monoclinic SnTeS₄ (P2/m, monoclinic), +1.5% shear deformation between [100] and [010]
functional: evGW@r2SCAN
theoretical E_gap: 1.45 eV

tetragonal Ti₃NbFe₂ (P4/mmm, tetragonal)
functional: LDA
volume: 13.6 Å³ per atom

rhombohedral Cs₅LiSbAs (R3m, rhombohedral)
functional: r²SCAN
reciprocal of the direction-averaged inverse hole effective mass: 1.165 m₀

stibnite Sb₂S₃ (Pnma, orthorhombic)
functional: TM
reciprocal of the direction-averaged inverse hole effective mass: 0.797 m₀

hexagonal Hf₃Pt₂PdAl₃ (P6̄2m, hexagonal)
functional: optB88-vdW
volume: 17.5 Å³ per atom

monoclinic TiPtTe₄ (P2/m, monoclinic)
functional: r2SCAN+D3(BJ)
volume: 26.8 Å³ per atom

graphite (C) (P63/mmc), +1.5% shear strain between [11-20] and [0001]
functional: LDA
energy relative to the unstrained structure: 0.033 meV per atom
τ_shear: 0.084 GPa

tetragonal CuAgHgSnTe₄ (I4̄, tetragonal)
functional: r2SCAN0
theoretical E_gap: 0.98 eV